First-principles data

Au_3 supported on β-Si3N4 (10-10) with 4.5 NH2 per nm² and 4.5 NH per nm² (energetically preferred 3D or upright adsorption geometry) was studied in r2SCAN+rVV10, where its minimum intra-cluster Au-Au bond length equals 2.54 Å, its shortest distance to a surface N atom equals 2.19 Å, its Bader net charge on the supported cluster (positive = electron-deficient) equals -0.36 e, its net spin magnetisation of the cluster by Hirshfeld partitioning equals 0.7 μ_B and its metal–support adhesion energy of the whole cluster, with the free cluster held in its adsorbed shape (positive if bound) equals 2.89 eV.
Au_5 on Mo(110)-(2×1)-O (0.5 ML, threefold hollow sites) (energetically preferred 3D or upright adsorption geometry) was studied in r2SCAN+rVV10, where its minimum intra-cluster Au-Au bond length equals 2.64 Å, its shortest distance to a surface Mo atom equals 2.71 Å, its Bader net charge on the supported cluster (positive = electron-deficient) equals -1.01 e, its net spin magnetisation of the cluster by Hirshfeld partitioning equals 0.0 μ_B and its metal–support adhesion energy of the whole cluster, with the free cluster held in its adsorbed shape (positive if bound) equals 7.47 eV.